Ru(PF3)3 on Ru(0001) by r²SCAN+rVV10//rev-vdW-DF2 (remark: the same calculation in rev-vdW-DF2 missed its lab check; some starts fell apart, so it may be short-lived) -> formation energy relative to Ru(s), HF(g), PH3(g) and H2(g) -8.64 eV